Computed values

According to RPBE, a Ru adatom on W(211) (remark: the same calculation in r2SCAN+rVV10 missed its lab check on metal adatoms) has an Ead, free-atom reference (negative for exothermic adsorption) of -6.146 eV. At the RPBE level, an isolated Cu adatom on Cu(100) with in-surface Ga at a concentration of 1/4 ML (remark: the same calculation in r2SCAN+rVV10 missed its lab check on metal adatoms; the added element's arrangement is assumed) shows an Ead, free-atom reference (negative for exothermic adsorption) of -2.474 eV. According to r²SCAN+rVV10, the Ru adatom on pseudomorphic 2 ML Nb/Mo(110) (remark: this method missed its lab check on metal adatoms; the added element's arrangement is assumed) has an Ead, free-atom reference (negative for exothermic adsorption) of -5.887 eV. At the PBEsol level, a single Mo adatom on one layer of pseudomorphic Re on Ru(0001) (remark: the same calculation in r2SCAN+rVV10 missed its lab check on metal adatoms; the added element's arrangement is assumed) shows an Ead, free-atom reference (negative for exothermic adsorption) of -6.195 eV. At the r²SCAN+rVV10 level, an Au adatom on Ta(110) (remark: this method missed its lab check on metal adatoms) shows an Ead, free-atom reference (negative for exothermic adsorption) of -4.784 eV.